[HISS] an As vacancy near the interface of HfO2 on GaAs(110), 5.0 Å into the GaAs from interface 1, the upper (110) face of GaAs against HfO2, at a site bonded to 4 Ga (remark: one site in one model; shallow levels aren't counted; the defect moves or rebonds away from this site): thermodynamically stable charge state for EF at the GaAs valence band maximum = 3 e, charge state with the lowest formation energy for EF at the CBM of GaAs = -3 e